DFT results

Task: estimate the DFT (PBEsol) result for the Zr₂PtSi₂Ge (100) surface (Pmn2₁, #31) (film 6.0 angstroms in thickness).
Answer: density of states within about 0.2 eV of the Fermi level 0.594 states/eV per atom

Q: What does HSE06 hybrid DFT give for the Sc₆RhAs₂ (10-10) surface (P-62m, #189) (film 12.7 angstroms in thickness)?
A: The density of states within about 0.2 eV of the Fermi level is 0.641 states/eV per atom.